DFT results

MoP (molybdenum monophosphide) (P-6m2), Zn dissolved, rich limits from the elemental reference phases or the onset of spontaneous vacancy formation, neglecting secondary compound phases
functional: RPBE on r2SCAN geometries
remark: the same calculation in r2SCAN missed its lab check
activation energy for P-vacancy-mediated diffusion at equilibrium under Mo-rich conditions, referenced to the most stable site: 3.37 eV
equilibrium activation energy for diffusion by the P vacancy mechanism, relative to its most stable site (P-rich limit): 5.23 eV